Calculated properties

According to DFT-r2SCAN, Co₄ZnMgS₈ (space group F4̄3m) ((111) biaxial strain, ε = -1%) has a calculated band gap Eg of 0.98 eV.